First-principles data

crystal  system  theory  remark  result
hydroxylated wurtzite-phase ZnO(10-10) carrying 3.0 terminal and 3.0 bridging OH with 3.0 co-adsorbed H<sub>2</sub>O per nm²  Si atom (in C4H12NSi; bonded to 2 H and N, and to O of the surface) of the adsorbed product of the step O-H* + SiH2(NEt2)2 → O-SiH2(NEt2)* + HNEt2, coverage 0.75 per nm²  r2SCAN ΔSCF on r2SCAN+rVV10 geometries  not checked against measurements; the product may have lower forms  Si 2p3/2 core-level binding-energy shift relative to Si bonded to 2 H and 2 N in gaseous SiH2(NEt2)2 -0.67 eV; initial-state part of the Si 2p3/2 shift (relative to Si bonded to 2 H and 2 N in gaseous SiH2(NEt2)2) 0.11 eV; final-state (screening) part of the Si 2p3/2 shift (relative to Si bonded to 2 H and 2 N in gaseous SiH2(NEt2)2) -0.78 eV
bare MgO(100)  Si atom (bonded to H and 3 Cl, and to O of the surface) of intact adsorbed SiHCl3, coverage 0.71 per nm²  PBEsol ΔSCF on r2SCAN+rVV10 geometries  not checked against measurements; a bond of the surface opens  ΔE<sub>b</sub>(Si 2p3/2) relative to the Si site with bonds to H and 3 Cl in an isolated SiHCl<sub>3</sub> molecule -2.43 eV
HfO<sub>2</sub>(001) (monoclinic, fluorinated, bridging F: 7.6 nm⁻²)  Si atom (bonded to N and 3 C; one of 2 alike) of intact adsorbed SiMe3(NHSiMe3), coverage 0.95 per nm²  r2SCAN ΔSCF on r2SCAN+rVV10 geometries  not checked against measurements; one of several forms of this termination; the surface is metastable, as it has a lower form  Si 2p3/2 core-level shift with respect to Si with N and 3 C neighbors in free SiMe3(NHSiMe3) 0.10 eV; initial-state part of the Si 2p3/2 shift (relative to Si bonded to N and 3 C in gaseous SiMe3(NHSiMe3)) 1.01 eV; final-state (screening) part of the Si 2p3/2 shift (relative to Si bonded to N and 3 C in gaseous SiMe3(NHSiMe3)) -0.91 eV
hydroxylated α-Al2O3(0001), with 15.3 bridging OH per nm²  Si atom (in a molecule with no bond to the surface; bonded to 2 H and 2 N) of intact adsorbed SiH2(NHtBu)2, coverage 0.73 per nm²  PBEsol ΔSCF on r2SCAN+rVV10 geometries  not checked against measurements  core-level Si 2p3/2 binding-energy shift (relative to Si bonded to 2 H and 2 N in gaseous SiH2(NHtBu)2) -0.76 eV
clean (111) surface of palladium  Si atom (in Cl3Si; bonded to 3 Cl, and to 3 Pd of the surface) of reacted SiCl4 (split into Cl3Si (on Pd) and Cl (on Pd)), coverage 0.95 per nm²  r2SCAN ΔSCF on r2SCAN+rVV10 geometries  not checked against measurements; other products may be lower  Si 2p3/2 BE shift from Si with 4 bonded Cl neighbors in SiCl<sub>4</sub> vapor (WF of the adsorbate-free surface added) -3.85 eV; initial-state Si 2p3/2 binding energy shift (vs. Si bound to 4 Cl in gaseous SiCl<sub>4</sub>, work function of the adsorbate-free surface added) -0.92 eV; final-state (FS) term of the Si 2p3/2 CLS (ref. Si bound to 4 Cl in SiCl<sub>4</sub> gas, adsorbate-free surface WF added) -2.93 eV
clean β-Ga<sub>2</sub>O<sub>3</sub>(010) surface  Si atom (in C3H9Si; bonded to 3 C, and to O of the surface) of reacted SiMe3Cl (split into C3H9Si (on O) and Cl (on Ga)), coverage 0.73 per nm²  HSE06 ΔSCF on r2SCAN+rVV10 geometries  not checked against measurements; the surface is metastable, as it has a lower form; other products may be lower  Si 2p3/2 binding energy shift relative to Si bonded to 3 C and one Cl in gas-phase SiMe3Cl -0.07 eV
clean (110) surface of tantalum  Si atom (in ClSi; bonded to Cl, and to 4 Ta of the surface) of reacted SiHCl3 (split into ClSi (on Ta), H (on Ta) and 2 × Cl (on Ta)), coverage 0.81 per nm²  PBEsol ΔSCF on r2SCAN+rVV10 geometries  not checked against measurements; other products may be lower  work-function-corrected Si 2p3/2 binding-energy shift (φ of the adsorbate-free surface added) relative to Si coordinated by H and 3 Cl in the free SiHCl<sub>3</sub> molecule -5.38 eV
clean (100) surface of germanium with p(2×2) ordering of buckled dimers  Si atom (in I2Si; bonded to 2 I, and to Ge of the surface) of reacted SiI4 (split into I2Si (on Ge) and 2 × I (on Ge)), coverage 0.78 per nm²  r2SCAN ΔSCF on r2SCAN+rVV10 geometries  not checked against measurements; other products may be lower  Si 2p3/2 core-level shift with respect to Si bound to 4 I atoms in gaseous SiI<sub>4</sub> -3.53 eV; initial-state component of the Si 2p3/2 binding energy shift with respect to Si coordinated by 4 I atoms in gaseous SiI<sub>4</sub> -1.79 eV; Si 2p3/2 core-level shift minus its initial-state part, relative to Si bonded to 4 I in gas-phase SiI<sub>4</sub> -1.74 eV